DFT results

| Formula | Case | Functional | Remark | Shortest bond length W-W [Å] | Longest bond length W-W [Å] | Bond length W-C (to the adsorbate) [Å] |
|---|---|---|---|---|---|---|
| adsorbate-free W(110) | surface W atom (bonded to 10 W, and to C of the adsorbate; level with the adsorbate-free surface's top heavy atom; one of 2 alike) beside reacted Mo(CO)6 (split into C5MoO5 (on W) and CO (on W)), θ = 0.88 nm⁻² | r²SCAN+rVV10 | other products may be lower | 2.65 | 3.19 | 2.59 |